Q: What does EAM (force field) give for Co2Ni3Ag in P4/mmm, tetragonal (ε_biax = +0.75% in the (001) plane)?
A: The softest optical mode frequency at q = 0 (negative if unstable) is 73.91 cm⁻¹.

Task: estimate the hybrid DFT (HSE06) result for SrSnP2O8 in P-3, trigonal (remark: without LO-TO splitting).
Answer: highest-frequency Γ mode without LO–TO splitting 1212 cm⁻¹

Q: What does vdW-DF-C09 give for LaZnAs in P3m1, trigonal (using the LaAuAs cell parameters)?
A: The density of states N(E) averaged over approximately EF ± 0.2 eV is 0.276 states/eV per atom and the ⟨vF⟩ is 3.017 10⁵ m/s.

Task: estimate the DFT (PBEsol) result for MgZn2S2Te in Imm2, orthorhombic (-1.6% uniaxial deformation along [100]).
Answer: calculated min. direct gap 1.102 eV